Compound; Symmetry; System; Functional; Remark; Result
As1 Cu2 P1 Pt2 S4; Cm, #8; under 12 GPa pressure; DFT-LDA; -; density of electronic states g(E) within roughly 0.2 eV on either side of the Fermi level 0.045 states/eV per atom
RuO2; P42/mnm; -; r²SCAN; doubtful: the average over energy may be far from the value at the Fermi level itself, and can even change the other way; density of electronic states g(E) within roughly 0.2 eV on either side of the Fermi level 0.510 states/eV per atom
B1 C2 Zn2; I4/mmm, #139; -; r²SCAN; -; density of electronic states g(E) within roughly 0.2 eV on either side of the Fermi level 0.141 states/eV per atom
Al3 As2 B1 N2; P3m1, #156; -; optB86b-vdW; -; density of electronic states g(E) within roughly 0.2 eV on either side of the Fermi level 0.119 states/eV per atom
Ti3Nb3Si4; Amm2; -; optB86b-vdW; -; density of electronic states g(E) within roughly 0.2 eV on either side of the Fermi level 0.400 states/eV per atom
CaZnGe; P63/mmc; -; BEEF-vdW; -; density of electronic states g(E) within roughly 0.2 eV on either side of the Fermi level 0.193 states/eV per atom
Co3 Nb1 Si4; R3, #146; -; HSE; -; density of electronic states g(E) within roughly 0.2 eV on either side of the Fermi level 0.495 states/eV per atom
Ni2AlSi2; P-3m1; -; HISS; -; density of electronic states g(E) within roughly 0.2 eV on either side of the Fermi level 0.185 states/eV per atom
Hf1 Ti3; Cmcm, #63; -; mBEEF; -; density of electronic states g(E) within roughly 0.2 eV on either side of the Fermi level 0.975 states/eV per atom
As1 Au3 Te4; I-42m, #121; in the Cu3AsTe4 lattice; r²SCAN; -; density of electronic states g(E) within roughly 0.2 eV on either side of the Fermi level 0.257 states/eV per atom
As3 Cu1 Hf2; P-4m2, #115; -; OFR2; -; density of electronic states g(E) within roughly 0.2 eV on either side of the Fermi level 0.367 states/eV per atom
LuZr3In2; P-3m1; -; DFT-LDA; -; density of electronic states g(E) within roughly 0.2 eV on either side of the Fermi level 0.982 states/eV per atom
In1 N2 S1 Sc4; P-6m2, #187; -; v2-sregTM; -; density of electronic states g(E) within roughly 0.2 eV on either side of the Fermi level 0.441 states/eV per atom
Ag1 Pd1 Y2; P4/mmm, #123; (110) biaxial strain, ε = -2%; optB88-vdW; doubtful; "density of electronic states g(E) within roughly 0.2 eV on either side of the Fermi level 0.800 states/eV per atom; average electron speed at the Fermi level 4.582 10⁵ m/s"
Al4Se3S2; C2/m; -; BEEF-vdW; -; density of electronic states g(E) within roughly 0.2 eV on either side of the Fermi level 0.221 states/eV per atom
Ca1 Pd2 Zr2; I4/mmm, #139; -; DFT-LDA; -; density of electronic states g(E) within roughly 0.2 eV on either side of the Fermi level 0.603 states/eV per atom
Mg1 N1 Sc1 Y2; P4/mmm, #123; -; GGA-PBEsol; -; "density of electronic states g(E) within roughly 0.2 eV on either side of the Fermi level 0.716 states/eV per atom; Voigt–Reuss–Hill shear modulus 57.31 GPa; modulus of elasticity (Hill average) 139.4 GPa; C11 153.9 GPa; C12 26.23 GPa; C13 55.87 GPa"
Al3 In2 N2 Sb3; R3m, #160; -; r²SCAN+D4; -; density of electronic states g(E) within roughly 0.2 eV on either side of the Fermi level 0.201 states/eV per atom
ZrIr2Ni; P4/mmm; -; BEEF-vdW; -; "density of electronic states g(E) within roughly 0.2 eV on either side of the Fermi level 0.896 states/eV per atom; average electron speed at the Fermi level 3.521 10⁵ m/s; Drude ħω_p (rms average over x, y and z) 5.132 eV; in-plane Drude plasma frequency 5.434 eV; unscreened plasma frequency along c 4.466 eV; orientation-averaged ρλ product 8.823 10⁻¹⁶ Ω m²"
Cd2 Ru1 Ti3; P4/mmm, #123; -; r²SCAN+D3(BJ); doubtful: the cells may be in different spin or electronic states, so their differences needn't come from the stated change; density of electronic states g(E) within roughly 0.2 eV on either side of the Fermi level 0.646 states/eV per atom
Ba1 Ga1 Zn1; P4/nmm, #129; -; vdW-DF-C09; doubtful: the average over energy may be far from the value at the Fermi level itself, and can even change the other way; density of electronic states g(E) within roughly 0.2 eV on either side of the Fermi level 0.593 states/eV per atom
S5 Se1 Sn3; P3m1, #156; in the V3S5Se lattice; HSE06+D3(BJ); -; density of electronic states g(E) within roughly 0.2 eV on either side of the Fermi level 0.251 states/eV per atom
Au1 C2 Sn1 Zr4; P-6m2, #187; -; HSE; -; density of electronic states g(E) within roughly 0.2 eV on either side of the Fermi level 0.516 states/eV per atom
Zr2TiNb6; Fmmm; at 9 GPa; GGA-PBEsol; -; density of electronic states g(E) within roughly 0.2 eV on either side of the Fermi level 1.552 states/eV per atom